Calculated properties

At the WC level, BaLaZn2Ge2 (space group P-3m1) shows a density of states within about 0.2 eV of the Fermi level of 0.596 states/eV per atom. At the MS0 level, YAu4CuGa2 (space group P4/mmm) shows a density of states within about 0.2 eV of the Fermi level of 0.361 states/eV per atom. At the rSCAN level, WSi3C4 (space group Amm2) (-3% biaxial strain in the (001) plane) shows a density of states within about 0.2 eV of the Fermi level of 0.198 states/eV per atom. At the r2SCAN level, Ge3Sn6C (space group R3m) (at 3 GPa) shows a density of states within about 0.2 eV of the Fermi level of 0.133 states/eV per atom. According to HISS, Ti3TaIr2 (space group Cmmm, orthorhombic) has a density of states within about 0.2 eV of the Fermi level of 0.309 states/eV per atom. According to r2SCAN, ScCuGa2 (space group R-3m, rhombohedral) has a density of states within about 0.2 eV of the Fermi level of 0.367 states/eV per atom, a mean Fermi velocity of 6.680 10⁵ m/s, a Drude plasma energy (mean over directions) of 5.189 eV, a Drude plasma energy (in the basal plane) of 5.333 eV, a Drude plasma energy (along c) of 4.888 eV and a resistivity times mean free path, ρλ (mean over directions) of 12.84 10⁻¹⁶ Ω m². According to vdW-DF-cx, WZrSiGe (space group Pmm2, orthorhombic) has a density of states within about 0.2 eV of the Fermi level of 0.435 states/eV per atom. At the r2SCAN level, Ta3NbW2Ag2 (space group Pmm2, orthorhombic) (on the lattice of Ta3NbW2Ru2) shows a density of states within about 0.2 eV of the Fermi level of 0.801 states/eV per atom.